At the PBEsol level, Heusler Co2FeGe (space group #225) shows a cell volume per atom of 11 Å³ per atom.

When Al2O3 (phase not stated) is measured, the electron affinity is 1 eV. At the HSE06@PBE level, the (100) surface plane of theta-Al2O3 (5.8 Å film) shows a CBM depth below vacuum of 2.2 eV.